Simulation summary

When PtCoGe (11-20) in P3m1 (6.1 Å thick layer) is calculated with BEEF-vdW (remark: doubtful: it includes the strain energy of another functional's geometry), the surface energy γ is 1.15 J m-2.